DFT results

Sr2Pt3ZnGe4 (P-4m2) / HSE12 / calculated VBM–CBM gap 0.00 eV
CrCu2GeSe4 (I-42m, No. 121), (001) plane strained biaxially by -1.5% / GGA-PBEsol / a-axis length 5.564 Å / unit cell dimension c 11.12 Å / ρ_calc 5.476 g/cm^3 / mean NN distance 2.392 Å / minimum first-shell distance around Se 2.375 Å / maximum first-shell bond length around selenium 2.448 Å
CoNi2Si4 (R-3m) / GGA-PBEsol (remark: without LO-TO splitting) / highest optical phonon frequency at Γ 399 cm-1
Fe3Pt2Pd intermetallic (Imma, No. 74), ferromagnetic / GGA-PBEsol / net magnetic moment μ 1.61 μ_B/atom
Zr2MnPt9 intermetallic (P4/mmm, No. 123) / r2SCAN+SOC / D(E) averaged from about 0.4 eV below to about 0.4 eV above E_F 0.518 states/eV per atom / largest on-site spin moment 4.174 Bohr magnetons / maximum absolute m_orb over all atomic sites 0.015 Bohr magnetons
C22H18N2O2S4 (P21/c), at 2 GPa / DSH / calculated VBM–CBM gap 2.82 eV
sodium yttrium indium bromide NaYIn2Br6 (R3, No. 146) / HSE / cell volume per atom 35.6 A^3/atom
Mg3Pt2In2 intermetallic (R-3m, No. 166) / optPBE-vdW / D(E) averaged from about 0.2 eV below to about 0.2 eV above E_F 0.306 states/eV per atom
cesium vanadium telluride Cs3VTe4 (I-43m, No. 217) / evGW@r2SCAN / calculated VBM–CBM gap 3.26 eV
PbHgMg4Se4Te2 (Cm, No. 8), (010) plane strained biaxially by +3% / r²SCAN / CBM effective mass 0.27 m_e
Cr2Co3 intermetallic (I4/mmm, No. 139) / GGA-PBEsol / cell volume per atom 10.3 A^3/atom
Ta2W3 (R-3m) / AM05 / calculated VBM–CBM gap 0.00 eV
ordered Ge0.5Sn0.5C (P3m1, No. 156) / TPSS / D(E) averaged from about 0.4 eV below to about 0.4 eV above E_F 0.100 states/eV per atom
gallium aluminum selenide GaAlSe3 (Cmc2_1, No. 36), +2% uniaxial deformation along [001] / DD-RSH-CAM / calculated E_g (direct) 1.985 eV
Ba2HgSbBi (Cmc2_1, No. 36) / HSE12 / calculated VBM–CBM gap 0.40 eV
ordered Al0.75Ga0.25O (C2, No. 5), (001) plane strained biaxially by +2% / LDA (remark: doubtful) / CBM effective mass 0.94 m_e
FePbGe (P42/mcm) / r²SCAN / E_form 0.32 eV atom⁻¹
Ge6SnSi3C6 (Pm), +2% biaxial strain in the (001) plane, other dimensions held / rSCAN / hole effective mass (harmonic mean over directions) 0.392 m_e
ordered Ga0.5Al0.5N (Cm, No. 8), (001) plane strained biaxially by -2.4% / r²SCAN / a-axis length 11.28 Å / unit-cell edge length b 3.070 Å / unit cell dimension c 7.569 Å / ρ_calc 4.901 g/cm^3 / mean NN distance 1.884 Å / minimum first-shell distance around Al 1.865 Å
Zn2Mg2S3Te (R3m, No. 160) / MACE-MPA-0+D3(BJ) (machine-learned potential) / C11 75.60 GPa / C12 42.88 GPa / C13 37.32 GPa / C33 110.2 GPa / C44 -3.89 GPa
manganese cobalt germanide MnCoGe (Pnma, No. 62), [100]–[001] shear strain: +3.38% / CHGNet 0.3.0 (machine-learned potential) / strain energy 1.054 meV/atom / shearing stress 0.732 GPa
zirconium platinum phosphide Zr3Pt4P4 (I-42m, No. 121) / r2SCAN+D3(BJ) / lowest zone-center optical phonon frequency (negative if imaginary) 53.28 cm-1
In2CoNiSn2 intermetallic (R3m, No. 160), (11-20) plane strained biaxially by +0.8% / GGA-PBEsol / cell volume per atom 19.2 A^3/atom
C4H6N2Te2Ge (Pmmn, No. 59), P = 2 GPa / r2SCAN+D3(BJ) / cell volume per atom 13.8 A^3/atom